Computed values

Within hybrid DFT (HSE06), a neutral vacancy on the Sb sublattice (V_Sb) in B1 lanthanum antimonide (32-atom host supercell, Sb-rich regime) (remark: doubtful: it includes the strain energy of another functional's geometry) is found to have an E_f of 3.40 eV. A neutral Zn-on-Cd antisite defect (Zn_Cd) (site 3 of 4) in Cd₄MgS₈Zn₃ in Cm (32-atom cell, μi = μi(pure element)) was studied in r²SCAN+D3(BJ)-ATM, where its E_f equals -0.38 eV. Within r²SCAN+SOC, a neutral Ru-on-Ti antisite defect (Ru_Ti) (site 2 of 2) in Ru₄Ti₃W in R3̄m (32-atom cell, μi = μi(pure element)) (remark: doubtful: it includes the strain energy of another functional's geometry) is found to have an E_f of 1.90 eV. Within DFT-PBEsol, a neutral Mn vacancy (4-fold site) in BaSr2Mn2Si4O14 in C2 (46-atom cell, from the pure elements) is found to have an E_f of 5.11 eV. A neutral vacancy on the Mo sublattice (V_Mo) (8-fold site) in Mo₄Si₅Ti₂ in C2/c (44-atom cell, μi = μi(pure element)) was studied in r²SCAN+SOC, where its E_f equals 0.82 eV. Within N12, neutral interstitial Sn (Snᵢ) in SSn₃Zr₅ in P6₃/mcm (36-atom cell, μi = μi(pure element)) (remark: doubtful: it includes the strain energy of another functional's geometry) is found to have an E_f of 4.51 eV. Within DFT (r2SCAN), a neutral vacancy on the F sublattice (V_F) in F₆GaNiTl in P312 (27-atom cell, μi = μi(pure element)) is found to have an E_f of 5.27 eV. A neutral W-on-Pt antisite defect (W_Pt) (next to 9 Pt and 3 W) in Pt₅W in R32 (24-atom host supercell, Pt-rich regime) was studied in DFT (r2SCAN), where its E_f equals 1.37 eV. Within r²SCAN+rVV10, a neutral Rh vacancy in YRh4NiGa2 in P4/mmm (32-atom cell, from the pure elements) (remark: doubtful: it includes the strain energy of another functional's geometry) is found to have an E_f of 1.41 eV. A neutral vacancy on the Zn sublattice (V_Zn) in ordered Cd₀.₇₅Zn₀.₂₅O in Cmmm (32-atom cell, μi = μi(pure element)) was studied in r²SCAN+D3(BJ)-ATM (remark: doubtful: it includes the strain energy of another functional's geometry), where its E_f equals 4.64 eV. Within DFT (r2SCAN), a neutral N-on-C antisite (site 4 of 6) in Ti5Nb2C6N in P1 (28-atom cell, from the pure elements) is found to have an E_f of -1.56 eV. Within PET-MAD-S 1.6 (machine-learned potential), a neutral vacancy on the Si sublattice (V_Si) (site 2 of 5) in C₃Ge₅Si₅Sn₃ in Pm (32-atom cell, μi = μi(pure element)) is found to have an E_f of 2.70 eV. Within SevenNet-0 (machine-learned potential), a neutral vacancy on the Ti sublattice (V_Ti) in IrNbTaTi in F4̄3m (32-atom cell, μi = μi(pure element)) is found to have an E_f of 1.35 eV. Within DFT (LDA), a neutral vacancy on the In sublattice (V_In) in Ga₃InP₃Sb in Pmm2 (32-atom cell, μi = μi(pure element)) (remark: doubtful: it includes the strain energy of another functional's geometry) is found to have an E_f of 1.63 eV. A neutral Ti-on-Si antisite defect (Ti_Si) in Ni₂Si₂Ti in I4/mmm (25-atom cell, μi = μi(pure element)) was studied in DFT (LDA) (remark: doubtful: it includes the strain energy of another functional's geometry), where its E_f equals 2.02 eV. A neutral vacancy on the Al sublattice (V_Al) (next to 2 N) in Al₃As₅Ga₃N in Pm (24-atom cell, μi = μi(pure element)) was studied in hybrid DFT (HSE06) (remark: doubtful: it includes the strain energy of another functional's geometry), where its E_f equals 3.45 eV. Neutral C at an interstitial site (Cᵢ) in La₃O₂Sn in I4/mmm (30-atom cell, μi = μi(pure element)) was studied in optPBE-vdW (remark: doubtful: it includes the strain energy of another functional's geometry), where its E_f equals 1.29 eV. Within OFR2, a neutral vacancy on the Ru sublattice (V_Ru) (site 2 of 2) in Ru₄Ti₅Zn in P4/mmm (40-atom cell, μi = μi(pure element)) (remark: doubtful: it includes the strain energy of another functional's geometry) is found to have an E_f of 3.06 eV. Within MACE-MPA-0 (machine-learned potential), a neutral vacancy on the Ti sublattice (V_Ti) in Al₅TiW₂ in P4/mmm (32-atom cell, μi = μi(pure element)) is found to have an E_f of 1.83 eV. A neutral vacancy on the Se sublattice (V_Se) in SeTeW in Pmmn (24-atom cell, μi = μi(pure element)) was studied in hybrid DFT (HSE06) (remark: doubtful: it includes the strain energy of another functional's geometry), where its E_f equals 3.31 eV. Neutral interstitial Al (Alᵢ) in aluminum fluoride (AlF₃) in Pm3̄m (64-atom host supercell, Al-rich regime) was studied in hybrid DFT (HSE06) (remark: doubtful: it includes the strain energy of another functional's geometry), where its E_f equals 7.89 eV. Within MACE-MPA-0 (machine-learned potential), a neutral Al-on-Ir antisite in Ir2RhAl3 in P4/mmm (24-atom cell, from the pure elements) is found to have an E_f of 2.37 eV. Within PET-OMAD-S (machine-learned potential), a neutral vacancy on the La sublattice (V_La) (site 1 of 2) in La₃ScSn₁₂ in P4/mmm (32-atom cell, μi = μi(pure element)) is found to have an E_f of 2.55 eV. A neutral H interstitial in Ta2AlC in R3m (28-atom cell, from the pure elements) was studied in SevenNet-l3i5 (machine-learned potential), where its E_f equals -0.33 eV. Within DFT (r2SCAN), a neutral vacancy on the P sublattice (V_P) (next to 4 In) in AlIn₄P₂Sb₃ in P1 (30-atom cell, μi = μi(pure element)) is found to have an E_f of 2.30 eV. Within HSE06+D3(BJ), a neutral vacancy on the Mo sublattice (V_Mo) (site 3 of 3) in Mo₃S₆Se₂Ti in Pm (24-atom cell, μi = μi(pure element)) (remark: doubtful: it includes the strain energy of another functional's geometry) is found to have an E_f of 6.70 eV. A neutral Pd-on-Rh antisite defect (Pd_Rh) (site 2 of 2) in Al₅PdRh₄ in P4/mmm (40-atom cell, μi = μi(pure element)) was studied in r²SCAN-L (remark: doubtful: it includes the strain energy of another functional's geometry), where its E_f equals 0.71 eV. Neutral H at an interstitial site (Hᵢ) in C₂N₅Zr₇ in P1̄ (28-atom cell, μi = μi(pure element)) was studied in DFT (LDA) (remark: doubtful: it includes the strain energy of another functional's geometry), where its E_f equals 0.84 eV. A neutral vacancy on the C sublattice (V_C) in dititanium carbide (Ti₂C) in P3̄m1 (27-atom host supercell, Ti-rich regime) was studied in r²SCAN+rVV10, where its E_f equals 0.62 eV. Within DFT-PBEsol, a neutral vacancy on the Te sublattice (V_Te) in AgAlSnTe₄ in I4̄ (35-atom cell, μi = μi(pure element)) is found to have an E_f of 1.54 eV. A neutral Hf-on-Ti antisite defect (Hf_Ti) in Hf₂N₅Ti₂V in R3̄m (40-atom cell, μi = μi(pure element)) was studied in r²SCAN-L (remark: doubtful: it includes the strain energy of another functional's geometry), where its E_f equals -0.25 eV. A neutral Al-on-Co antisite (8-fold site) in TiIr2Co3Al2 in P-4m2 (32-atom cell, from the pure elements) was studied in DFT-PBEsol, where its E_f equals -1.96 eV.